{"formula": "MgSc3Ir2", "sg": "P4/mmm", "case": "calcium on the magnesium site, 1-in-4 replacement", "xc": "r²SCAN", "average DOS within approximately ±0.4 eV of the Fermi level [states/eV per atom]": 0.551}
{"formula": "SrMgAl4", "sg": "P-3m1", "case": "cadmium on the magnesium site, 1-in-9 replacement", "xc": "r2SCAN+rVV10", "remark": "doubtful", "average DOS within approximately ±0.4 eV of the Fermi level [states/eV per atom]": 0.467}
{"formula": "ZrCu4Zn", "sg": "F-43m", "xc": "r2SCAN-L", "average DOS within approximately ±0.4 eV of the Fermi level [states/eV per atom]": 0.365}
{"formula": "ordered Hf0.5Zr0.5CoZn", "sg": "Pm", "xc": "r²SCAN", "average DOS within approximately ±0.4 eV of the Fermi level [states/eV per atom]": 0.544, "mixing enthalpy with respect to Cmcm ZrCoZn and Cmcm HfCoZn [meV/atom]": 1.297}
{"formula": "Sc2PtSn", "sg": "P21/m", "case": "neutral platinum-on-tin antisite defect, 32 atoms per supercell", "xc": "PBEsol", "average DOS within approximately ±0.4 eV of the Fermi level [states/eV per atom]": 0.501}
{"formula": "dimanganese boride", "sg": "I4/mcm", "xc": "PBEsol", "average DOS within approximately ±0.4 eV of the Fermi level [states/eV per atom]": 0.949}
{"formula": "bcc elemental iron", "xc": "OFR2", "average DOS within approximately ±0.4 eV of the Fermi level [states/eV per atom]": 0.866, "spin polarisation near the Fermi level [%]": 38.03, "maximum atom-resolved spin moment [μB]": 2.175, "observed": "ordered moment = 2.18 μB (for Fe, net of 3d and 4s parts, neutron diffraction)"}
{"formula": "UNi2P2", "sg": "I4/mmm", "xc": "HSE06", "average DOS within approximately ±0.4 eV of the Fermi level [states/eV per atom]": 0.352, "spin polarisation near the Fermi level [%]": 16.70, "maximum atom-resolved spin moment [μB]": 2.035}
{"formula": "Hf2ZrC3", "sg": "P-3m1", "xc": "r2SCAN+SOC", "average DOS within approximately ±0.4 eV of the Fermi level [states/eV per atom]": 0.126}
{"formula": "W2ReMoS6Se2", "case": "2D sheet", "xc": "r2SCAN+SOC", "average DOS within approximately ±0.4 eV of the Fermi level [states/eV per atom]": 0.278}
{"formula": "IrRh7", "sg": "Fm-3m", "case": "nickel on the iridium site, 1-in-4 replacement", "xc": "PBEsol", "average DOS within approximately ±0.4 eV of the Fermi level [states/eV per atom]": 1.307}
{"formula": "Nb6VPd", "sg": "I4/mmm", "case": "nickel on the palladium site, 1-in-4 replacement", "xc": "r²SCAN", "average DOS within approximately ±0.4 eV of the Fermi level [states/eV per atom]": 1.018}
{"formula": "Co2AlSi2", "sg": "P-3m1", "case": "arsenic on the cobalt site, 5.56% As-doped", "xc": "optB88-vdW", "average DOS within approximately ±0.4 eV of the Fermi level [states/eV per atom]": 0.258}
{"formula": "CaRh6As4", "sg": "P-6m2", "xc": "r²SCAN", "average DOS within approximately ±0.4 eV of the Fermi level [states/eV per atom]": 0.451}
{"formula": "Mg5Rh6Sn", "sg": "Cmmm", "xc": "r²SCAN", "average DOS within approximately ±0.4 eV of the Fermi level [states/eV per atom]": 0.433}
{"formula": "Os3Pd4", "sg": "C2/m", "xc": "r2SCAN+SOC", "average DOS within approximately ±0.4 eV of the Fermi level [states/eV per atom]": 0.941}
{"formula": "Zr4FeNi", "sg": "I422", "case": "copper on the nickel site, 1-in-4 replacement", "xc": "r²SCAN", "average DOS within approximately ±0.4 eV of the Fermi level [states/eV per atom]": 1.072}
{"formula": "Mg4Ag3Al", "sg": "P4/mmm", "xc": "r²SCAN", "average DOS within approximately ±0.4 eV of the Fermi level [states/eV per atom]": 0.283}
{"formula": "La3Ru2Sn7", "sg": "P2/m", "case": "neutral tin-on-ruthenium antisite defect, 24 atoms per supercell", "xc": "optB88-vdW", "average DOS within approximately ±0.4 eV of the Fermi level [states/eV per atom]": 0.520}
{"formula": "LaPd4Al", "sg": "Cmmm", "case": "neutral lanthanum vacancy defect, 36 atoms per supercell", "xc": "TM", "average DOS within approximately ±0.4 eV of the Fermi level [states/eV per atom]": 0.383}
{"formula": "NiAu5In4", "sg": "P-1", "case": "silver on the indium site (next to 4 Au and 2 Ni), 1-in-12 replacement", "xc": "HSE06", "average DOS within approximately ±0.4 eV of the Fermi level [states/eV per atom]": 0.324}
{"formula": "Cu3BiSe4", "sg": "I-42m", "case": "Sn substituting for Bi, 1 in 4", "xc": "HSE06", "average DOS within approximately ±0.4 eV of the Fermi level [states/eV per atom]": 0.283}
{"formula": "TaNbWCo9", "sg": "Amm2", "xc": "TM", "average DOS within approximately ±0.4 eV of the Fermi level [states/eV per atom]": 0.822}
{"formula": "HfMo3Se2Te6", "sg": "P3m1", "case": "arsenic on the tellurium site (site 5 of 6), 1-in-24 replacement", "xc": "HSE06", "average DOS within approximately ±0.4 eV of the Fermi level [states/eV per atom]": 0.187}
{"formula": "cobalt distannide", "sg": "I4/mcm", "case": "antimony on the tin site, 25% Sb-doped", "xc": "PBEsol", "average DOS within approximately ±0.4 eV of the Fermi level [states/eV per atom]": 0.555}
{"formula": "PtNb2S6", "case": "2D sheet", "xc": "WC", "average DOS within approximately ±0.4 eV of the Fermi level [states/eV per atom]": 0.172}
{"formula": "Pd5AgSn3", "sg": "P63/mcm", "xc": "HSE12s", "average DOS within approximately ±0.4 eV of the Fermi level [states/eV per atom]": 0.262}
{"formula": "PuCl3", "sg": "P63/m", "xc": "mTASK", "remark": "doubtful", "average DOS within approximately ±0.4 eV of the Fermi level [states/eV per atom]": 0.851, "spin polarisation near the Fermi level [%]": 100}
{"formula": "ordered Hf0.5Ti0.5S0.5Se1.5", "sg": "P3m1", "case": "arsenic on the selenium site (site 6 of 6), 1-in-18 replacement", "xc": "rVV10", "average DOS within approximately ±0.4 eV of the Fermi level [states/eV per atom]": 0.402}
{"formula": "TiPd5Si", "sg": "P4/mmm", "xc": "HSE06", "average DOS within approximately ±0.4 eV of the Fermi level [states/eV per atom]": 0.398}
{"formula": "Ca2Pt3InGa4", "sg": "P-4m2", "xc": "SCAN+rVV10", "average DOS within approximately ±0.4 eV of the Fermi level [states/eV per atom]": 0.426}
{"formula": "Ru3PdAl4", "sg": "Pmmm", "case": "neutral aluminum vacancy defect (next to 6 Al, 2 Pd and 6 Ru), 32 atoms per supercell", "xc": "r2SCAN+D3(BJ)", "average DOS within approximately ±0.4 eV of the Fermi level [states/eV per atom]": 0.596}